## Ru4Ir5Co3 intermetallic (space group No. 156), Cu substitutional on Ru (Cu(Ru)) (site 1 of 4), 25% Cu
DFT (PBEsol) results
density of states N(E) averaged over approximately EF ± 0.4 eV: 1.065 states/eV per atom
spin polarization near the Fermi level: -3.90 %
total spin moment ms of the cell: 4.661 Bohr magnetons
highest spin moment of any atom: 1.440 Bohr magnetons

## ordered TaMoS0.5Se3.5 (space group No. 6)
r2SCAN meta-GGA results
density of states N(E) averaged over approximately EF ± 0.4 eV: 0.492 states/eV per atom

## Zr5InPb3 intermetallic (space group No. 193), Cd substitutional on In (Cd(In)), 1 in 4
r²SCAN+SOC results
density of states N(E) averaged over approximately EF ± 0.4 eV: 0.665 states/eV per atom

## lanthanum manganese zinc germanide La2Mn3ZnGe4 (space group No. 115), neutral La vacancy (V(La)), 30-atom cell
DFT (PBEsol) results
density of states N(E) averaged over approximately EF ± 0.4 eV: 0.607 states/eV per atom
spin polarization near the Fermi level: -22.20 %
total spin moment ms of the cell: 22.64 Bohr magnetons
highest spin moment of any atom: 3.253 Bohr magnetons